DFT results

[HISS] HfO2 (space group Pca21), interstitial H, net spin 0 μB at charge +1 and 1 μB at charge 0 (remark: one charge is never the lowest (negative U); such values missed their lab check): vertical electron photoionization energy of the defect in charge state 0 = 2.42 eV, photon energy of vertical emission on hole capture at charge 0, if radiative = 4.55 eV